First-principles data

Crystal	Space group	Method	Result
trigonal CsTlCdCl6	P312	r²SCAN+rVV10	NN Tl–Cl separation 2.60 Å; NN Cd–Cl separation 2.63 Å; NN Cs–Cl separation 3.43 Å
rhombohedral Cs4CaSn3Se9	R3	r²SCAN+rVV10	NN Sn–Se separation 2.49 Å; NN Ca–Se separation 2.97 Å; NN Cs–Se separation 3.66 Å
MnSb2H4F16	P-1	r²SCAN+U+rVV10	NN H–F separation 0.95 Å; NN Sb–F separation 1.87 Å; NN Mn–F separation 2.10 Å
tetragonal BaAuAl3	I4mm	DFT (r2SCAN)	NN Au–Al separation 2.64 Å; NN Ba–Al separation 3.41 Å
monoclinic Rb3PuBr7	Cm	r²SCAN+U	NN Pu–Br separation 2.75 Å; NN Rb–Br separation 3.35 Å
orthorhombic Cs2LiBaBr5	Cmc21	r²SCAN+rVV10	NN Li–Br separation 2.44 Å; NN Ba–Br separation 3.13 Å; NN Cs–Br separation 3.53 Å
KCmTe4	P4/nbm	r²SCAN+rVV10	distance between nearest tellurium atoms 2.80 Å; shortest Cm–Te bond length 3.24 Å; NN K–Te separation 3.61 Å
FrFe2Se3	Cmcm	r²SCAN+rVV10	NN Fe–Se separation 2.34 Å; NN Fr–Se separation 3.74 Å
orthorhombic CaY3Te4	Cmmm	r²SCAN+rVV10	NN Y–Te separation 3.08 Å; NN Ca–Te separation 3.09 Å
L12 Pd3Pb	-	DFT (r2SCAN)	NN Pd–Pb separation 2.88 Å; distance between nearest palladium atoms 2.88 Å
rhombohedral Nb3Fe8Ni	R3m	DFT (r2SCAN)	distance between nearest iron atoms 2.38 Å; NN Nb–Fe separation 2.74 Å; NN Fe–Ni separation 2.79 Å
orthorhombic Sr2IrCuIn4	Amm2	DFT (r2SCAN)	NN Cu–In separation 2.71 Å; NN Ir–In separation 2.77 Å; NN Sr–Ir separation 3.10 Å; NN Sr–Cu separation 3.13 Å
tetragonal Mg4ZnIn5	P4/mmm	DFT (r2SCAN)	NN Zn–In separation 3.02 Å; NN Mg–In separation 3.15 Å
cubic TaFeIrAl	F-43m	DFT (r2SCAN)	NN Fe–Al separation 2.65 Å; NN Ta–Fe separation 2.65 Å; NN Ta–Ir separation 2.65 Å
tetragonal HfGa2Al	I-4m2	DFT (r2SCAN)	NN Ga–Al separation 2.73 Å; NN Hf–Ga separation 2.73 Å
orthorhombic PdAu2Ga3	Pmc21	DFT (r2SCAN)	NN Au–Ga separation 2.56 Å; NN Pd–Ga separation 2.60 Å
triclinic K2BrCl8	P-1	r²SCAN+rVV10	distance between nearest chlorine atoms 2.21 Å; NN Br–Cl separation 2.33 Å; NN K–Cl separation 3.13 Å
monoclinic CaAgSb	P21/m	r²SCAN+rVV10	NN Ag–Sb separation 2.84 Å; NN Ca–Sb separation 3.16 Å
KTl2OsBr8	P2/m	r²SCAN+rVV10	NN Os–Br separation 2.46 Å; NN Tl–Br separation 3.02 Å; NN K–Br separation 3.36 Å
orthorhombic K2C2O4	Pbam	DFT (r2SCAN)	NN C–O separation 1.25 Å; NN K–O separation 2.79 Å
monoclinic SrGaC	C2/m	DFT (r2SCAN)	distance between nearest carbon atoms 1.26 Å; distance between nearest gallium atoms 2.46 Å; NN Sr–C separation 2.70 Å
KCaNb2O6F	Imma	DFT (r2SCAN)	NN Nb–O separation 1.98 Å; NN Ca–F separation 2.15 Å; NN K–F separation 2.45 Å
Mn2ZnC	R3m	DFT (r2SCAN)	NN Mn–C separation 1.97 Å; NN Mn–Zn separation 2.70 Å
beta-Hf	-	DFT (r2SCAN)	distance between nearest hafnium atoms 3.06 Å
triclinic CuSbS2	P-1	r²SCAN+rVV10	NN Cu–S separation 2.20 Å; NN Sb–S separation 2.47 Å
tetragonal Ta4NbRu	P4/mmm	DFT (r2SCAN)	NN Ta–Ru separation 2.77 Å; NN Ta–Nb separation 2.83 Å
hexagonal MgNi3Rh3P4	P-6m2	DFT (r2SCAN)	NN Ni–P separation 2.20 Å; NN Rh–P separation 2.32 Å; NN Mg–P separation 2.74 Å
tetragonal Y2AgIn	P4/mmm	DFT (r2SCAN)	NN Y–Ag separation 3.14 Å; NN Y–In separation 3.26 Å
tetragonal Sc2Mg2PtAuZn2	P-4m2	DFT (r2SCAN)	NN Sc–Pt separation 2.80 Å; NN Sc–Zn separation 2.80 Å; NN Mg–Pt separation 2.81 Å; NN Mg–Zn separation 2.81 Å; NN Mg–Au separation 2.84 Å
orthorhombic Ba2ZnSi	Amm2	DFT (r2SCAN)	NN Zn–Si separation 2.58 Å; NN Ba–Zn separation 3.38 Å; NN Ba–Si separation 3.45 Å
V4MnRu	Cmmm	DFT (r2SCAN)	NN V–Mn separation 2.55 Å; NN V–Ru separation 2.56 Å
hexagonal Hf2Ge	P-62m	DFT (r2SCAN)	NN Hf–Ge separation 2.65 Å